Simulation summary

| Formula | Symmetry | Method | Largest local magnetic moment (spin contribution) [μ_B] |
|---|---|---|---|
| CrNbO4 | I4_1md | PBE+rVV10L+U | 2.857 |